First-principles data

Compound & System & Functional & Remark & Result \\
\hline
otherwise H-covered Si(001)-2×1 with rebonded SB steps & reaction Si(SiH3)4(g) → Si(SiH3)3* + SiH3* (dissociative adsorption) at two neighbouring rebonded atoms at a step's foot (bare Si and bare Si), 4.73 nm² cell & transition-state theory on r2SCAN+rVV10 & this method missed its lab check on barriers; a barrierless path may exist & log10(k/s⁻¹) from the adsorbed state at 400 °C 9.3; log10(k/s⁻¹) from the adsorbed state at 600 °C 10.1; log10(k/s⁻¹) from the adsorbed state at 800 °C 10.5; log10(k/s⁻¹) from the adsorbed state at 1000 °C 10.9 \\
solid Hf(C9H18NO)3(NMe2) (C9H18NO has SMILES CC(C)(C)N=C([O-])C(C)(C)C) & molecular crystal, space group P21/c, 4 formula units per primitive cell, hypothetical packing copied from the Zr analogue, an ordered model of a disordered crystal & rev-vdW-DF2 & this method missed its lab check on differences between like compounds; this functional's sublimation energies depend on the pseudopotentials & static energy of sublimation ΔE$_{sub}$, phonons and molecular vibrations excluded 157.4 kJ/mol; Δ$_{sub}$H at 298 K (approximated by static Δ$_{sub}$E − 2RT) 152.5 kJ/mol; negative of the intermolecular lattice energy 170.2 kJ/mol; monomer relaxation energy E(optimized) − E(crystal geometry) -12.8 kJ/mol \\
solid B3N3H6 (SMILES B1NBNBN1) & molecular crystal, space group P43212, 4 formula units per primitive cell & PBE0-D4//rev-vdW-DF2 & the same calculation in rev-vdW-DF2 missed its lab check on differences between like compounds; melting and decomposition are ignored & log10 of the vapor pressure in Pa at -100 °C -0.3; log10 of the vapor pressure in Pa at -50 °C 2.8; log10 of the vapor pressure in Pa at 0 °C 4.7; log10 of the vapor pressure in Pa at 25 °C 5.5; sublimation temperature at 1 Torr vapor pressure 210 K \\
decomposition of chemisorbed or physisorbed SiClI$_3$ to surface-bound SiI$_3$ and Cl on Co/Si-terminated CoSi(100) & - & optB88-vdW//rev-vdW-DF2 & not checked against measurements; an adsorbate has partly split & reaction energy at infinite separation of the adsorbed species -0.15 eV \\
the gas-phase addition MoO2Br2 + HCHO → Mo(HCOO)(OH)Br2 & - & CCSD(T)//ωB97X-D3(BJ) & not checked against measurements; its basis overbinds saddles with such heavy atoms, so the barrier is probably too low & singlet TS enthalpy at 298 K with respect to the isolated reactants (step 2 of 2) 198.6 kJ/mol \\
transition state in the aqueous cleavage of the Ge-Si bond of GeH2(SiH3)-SiH3 (a cluster model of SiGe) by HF with HCl & 3 further explicit waters, etchant at 1 mol/L, its parts already together, direct path with no adduct; at this point: Ge-F forms, Ge-Si breaks and 3 H transfers & B3LYP-D4/C-PCM & - & Ge–Si_LG distance (LG: leaving group) 2.624 Å; magnitude of the imaginary vibrational frequency 984 cm⁻¹; forming Ge–F bond distance 2.730 Å; ∠(incoming group···central atom–leaving group) 161 deg \\
gas-phase reaction ZnI2 + H2S → ZnI(SH) + HI & - & transition-state theory on ωB97M-V//PBE0-D3(BJ) & not checked against measurements; the barrier from the reactants' complex may be much higher & lg(k′/s⁻¹) at 200 °C and 100 Pa coreactant partial pressure, pseudo-first-order -2.8; lg(k′/s⁻¹) at 300 °C and 100 Pa coreactant partial pressure, pseudo-first-order -1.6; lg(k′/s⁻¹) at 400 °C and 100 Pa coreactant partial pressure, pseudo-first-order -0.7 \\
amorphous In-Ga-Zn-O (In:Ga:Zn = 3:2:1) & O vacancy holding one H (charge 0; as H on metal; the missing O was bonded to 1 In, 1 Ga and 1 Zn; nearest metals Ga at 1.9 Å, In at 2.0 Å, Zn at 2.3 Å, In at 2.8 Å and Ga at 3.0 Å) & hybrid DFT (HSE06) & not checked against measurements; a learned potential made the glass; it may ionize in a larger cell & energy measured from the midpoint of the two neighbouring charge states' energies (never thermodynamically stable if positive) 0.78 eV \\
a stack of monoclinic HfO2(001) between TiN(111) electrodes & interface 2 & DFT (r2SCAN) & one small model of the interface; the same calculation in HSE06 failed its lab check & metal/oxide electron barrier height 0.93 eV \\
V single atom on defective free-standing graphene with one C vacancy & - & rev-vdW-DF2 on r2SCAN+rVV10 geometries & not checked against measurements; leaving the opening costs more & cross-layer diffusion barrier starting at the landing site 3.14 eV \\
gas-phase dissociation Cu(CNMe)⁻ (in loosely held pieces) → Cu⁻ + CNMe & CNMe: methyl isocyanide & ωB97M-V//ωB97X-D3(BJ) & not checked against measurements & ΔE$_{diss}$(0 K) 0.45 eV \\
palladium–mercury neutral-atom pair in isolation & lowest electronic state found, classical scattering by the repulsive part of the potential, by centre-of-mass energy & scalar-relativistic ωB97M-V & not checked against measurements & σ$_{MT}$(E = 100 eV) 5.67 Å²; σ$_{MT}$(E = 300 eV) 3.68 Å²; σ$_{MT}$(E = 1000 eV) 2.11 Å²; σ$_{MT}$(E = 3000 eV) 1.19 Å² \\
defect complex of an oxygen vacancy and an added sulfur atom near the a-Al$_2$O$_3$/a-InGa$_3$Zn$_2$O$_8$ heterointerface & 0.3 Å into the amorphous InGa3Zn2O8 from interface 1 & TASK & one site in one model; the glass itself may hold the carrier; includes a wider rearrangement of the stack; an unsure charge correction; the same calculation in HSE06 missed its lab check & thermodynamic transition level ε(+4/0) relative to the valence band maximum of amorphous InGa$_3$Zn$_2$O$_8$ 0.70 eV \\
antimony–cesium neutral-atom pair in isolation & lowest electronic state found, the interaction energy over the bare nuclei's repulsion & scalar-relativistic r2SCAN & not checked against measurements & screening function χ at an internuclear separation of 2.4 Å 9.26e-05; screening function χ at an internuclear separation of 2.6 Å 3.16e-05; screening function χ at an internuclear separation of 2.8 Å -3.02e-05; screening function χ at an internuclear separation of 3 Å -6.75e-05 \\
gas-phase dissociative ionization e⁻ + SiEtCl → SiEt + Cl⁺ + 2 e⁻ & - & B2GP-PLYP-D3(BJ)//ωB97X-D3(BJ) & not checked against measurements & thermodynamic threshold energy at 0 K 17.37 eV \\
polar orthorhombic (Pca21) HfO$_2$ with Al on 6.25% of the cation sites and compensating vacancies on 1.56% of the O sites & (001) film at +2% biaxial strain, one quasi-random Hf30Al2O63 cell & HSE06 on r2SCAN+rVV10 geometries & not checked against measurements & calculated bandgap energy (counting any defect levels) 5.29 eV \\
gaseous Ag(MeCp) & - & PBE0-D3(BJ) & - & μ 3.38 D; HOMO energy, E$_{HOMO}$ -5.56 eV; calculated H-L gap 3.08 eV; zero point energy 287.7 kJ/mol; standard molar entropy at 298 K 372 J/(mol K); harmonic frequency of the strongest IR band 796 cm⁻¹ \\
reaction FeBr$_2$(g) → FeBr(g) + Br(g) & - & CCSD(T)//ωB97X-D3(BJ) & not checked against measurements; a ground state's spin is unsure & bond dissociation energy (BDE) at 0 K 4.07 eV \\
adlayer of acac on Al-terminated RuAl(100) & 1.07 nm² cell, acac: acetylacetonate & rev-vdW-DF2 & a forced packing, past saturation & Φ(θ = 5.6 nm⁻²) 4.39 eV; mean net charge per adsorbate from Bader analysis, coverage 5.6 per nm² -1.00 e \\
short-circuited metal-ferroelectric-metal capacitor of P4mm BaTiO$_3$(001) with RuO$_2$-terminated SrRuO$_3$(001) as the metal & 17 cation planes thick, ending in BaO, cubic perovskite SrRuO3 strained to fit the film, abrupt single-domain model, with Ca in place of all the outermost cations at its top interface, polarized toward the top interface & PBEsol on r2SCAN+rVV10 geometries & the same calculation in HSE06 missed its lab check; sensitive to spin; a band edge may be pinned at the Fermi level & electron barrier height for polarization directed away from the interface 0.81 eV; φ$_{Bn}$ at the interface where P points from the film into the electrode 0.15 eV; E$_F$ − E$_V$ at the interface that the polarisation points away from 1.00 eV; E$_F$ − E$_V$ at the interface that the polarisation points towards 1.65 eV \\
the aqueous cleavage of the Si-N bond of Si(NH2)2F-NHSiH3 (a cluster model of silicon nitride) by HF2⁻ & 2 further explicit waters, etchant at 1 mol/L, associative path & ωB97M-V/SMD//B3LYP-D4 & this method missed its lab check; in ωB97M-V/SMD it lies below a neighboring minimum, so is no barrier from that side & G$_{rel}$ of the 4th TS (H transfer, 25 °C, zero at separated reactants) 9.4 kJ/mol \\
gas-phase ion-pair formation e⁻ + B(allyl)Me2 → B(allyl)Me⁺ + CH3⁻ + e⁻ & - & PBE0-D3(BJ)//ωB97X-D3(BJ) & not checked against measurements & thermodynamic threshold energy at 0 K 10.24 eV \\
gas-phase dissociative ionization e⁻ + SbMe → Sb⁺ + CH3 + 2 e⁻ & - & r2SCAN-D4//ωB97X-D3(BJ) & not checked against measurements; an atom's spin-orbit lowering may be too small & thermodynamic threshold energy at 0 K 10.86 eV \\
fluorine incorporated in place of oxygen in an amorphous Ga-Zn-O network (Ga-to-Zn ratio of 2 to 1) & at an O site originally bonded to Ga at 1.82 Å, Ga at 1.84 Å, Zn at 1.95 Å & HSE06 (relaxed in HSE06) & a learned potential made the glass; not checked against measurements; one site in one model; includes a lasting rearrangement of the glass & energy of reaction of ½F$_2$ with the oxygen vacancy of charge 0 to give a filled site of charge +1 (Fermi level at the bottom of the conduction band, negative if energetically favourable) -3.96 eV; energy of reaction of ½F$_2$ with the oxygen vacancy of charge +2 to give a filled site of charge +1 (Fermi level at the bottom of the conduction band, negative if energetically favourable) -5.17 eV \\
gaseous ReBr4 & - & r2SCAN-D4//PBE0-D3(BJ) & a ground state's spin is unsure & energy of the doublet relative to the quartet 22.3 kJ/mol \\
amorphous SiO2 with 4.1 OH per nm² & reaction Mo(cht)(CO)3 → Mo(cht)(CO)2* + CO (Mo(cht)(CO)3 = tricarbonyl(cycloheptatriene)molybdenum) at a full inhibitor layer of acetic acid (bound by AcOH + OH* → C2H3O2* + H2O; 3.4 per nm²), less one molecule per cell,, 1.45 nm² cell, gas at 10 Pa & transition-state theory on HSE06-D3(BJ)//r2SCAN+rVV10 & not checked against measurements; from a constrained structure, not a true saddle; one patch of a glass that a learned potential made; the slab has a lower form; with estimated vibrations & common logarithm of the forward reaction rate coefficient (per second, from the adsorbed state) at 250 °C -9.5 \\
a free-standing (011) film of 6 cation layers cut from polar orthorhombic (Pca21) Hf0.5Zr0.5O2 & polar axis c, Hf and Zr in alternate planes, 1×2 cell, with 1 × (O²⁻ added on the positive face and O²⁻ taken off on the negative face) per 75 Å² cell & r2SCAN+rVV10 & not checked against measurements & ⟨q$_{Bader}$⟩ of cations in cation layer 1 (numbered from the surface that P points to) 2.59 e; ⟨q$_{Bader}$⟩ of cations in cation layer 2 (numbered from the surface that P points to) 2.65 e; ⟨q$_{Bader}$⟩ of cations in cation layer 3 (numbered from the surface that P points to) 2.67 e; ⟨q$_{Bader}$⟩ of cations in cation layer 4 (numbered from the surface that P points to) 2.66 e; ⟨q$_{Bader}$⟩ of cations in cation layer 5 (numbered from the surface that P points to) 2.66 e; ⟨q$_{Bader}$⟩ of cations in cation layer 6 (numbered from the surface that P points to) 2.59 e \\
a Si dangling bond (backed by three C) near the interface of SiO2 on 4H-SiC(11-20) & 0.8 Å into the 4H-SiC from interface 1, total charge 0, reaction: Si• + H2 → Si-H + H & DFT (r2SCAN) & one path at one site in one model; the end is hardly a minimum; the same calculation in HSE06 missed its lab check & reverse activation energy 0.02 eV; ΔE = E$_{final}$ − E$_{initial}$ 0.65 eV \\
clean TiN(100) surface & C atom (in C5H5Ru; bonded to H, 2 C and Ru; one of 5 alike) of the adsorbed product of the step RuCp2 → Ru(C5H5)* + C5H5*, coverage 0.86 per nm² & RPBE ΔSCF on r2SCAN+rVV10 geometries & its lab check passed, but had no case like this; the product may have lower forms & C 1s binding energy (referenced to the Fermi level, calibrated to one measured line) 284.78 eV \\
transition state of the gas-phase oxidative addition Ru(C2H5)Cp(CO) + CH3CH2I → Ru(C2H5)2CpI(CO) & singlet path & ωB97X-D3(BJ) & - & magnitude of the imaginary vibrational frequency 426 cm⁻¹; Hirshfeld group charge Q of the atoms originating from the first reactant -0.05 e \\
amorphous In-Ga-Zn oxide (In:Ga:Zn = 1:3:2) & Ga atom (neighbours O at 1.86, 1.87, 1.91, 1.92 and 2.10 Å; nearest metal Ga at 2.80 Å; 2.49 Å from the defect) at interstitial H (charge +1; as a hydroxyl; nearest metals Ga at 2.5 Å, In at 2.6 Å, Zn at 2.7 Å, Ga at 2.9 Å and Ga at 3.3 Å) & HSE06 on r2SCAN geometries & such values missed their lab check; a learned potential made the glass & C_Q(⁷¹Ga) 5.9 MHz; quadrupolar asymmetry parameter η$_Q$ 0.59 \\
amorphous HfO$_2$ with 6.7 OH per 100 Å² of surface & HfCl4 adsorbed on a full inhibitor layer of benzenethiol (bound by PhSH + OH* → C6H5S* + H2O; 4.2 per nm²), less one molecule per cell,, 1.19 nm² cell & HSE06-D3(BJ)//r2SCAN+rVV10 & not checked against measurements; one patch of a glass that a learned potential made & adsorption energy for molecular (undissociated) adsorption, negative if favourable -1.59 eV \\